Formula, Space group, Method, N(E) within ~0.2 eV of EF [states/eV per atom], Spin polarisation of the electronic states near the Fermi level [%], Maximum atom-resolved spin moment [μB]
As2CoU, "P4/nmm, tetragonal", LDA, 1.785, 42.20, 0.805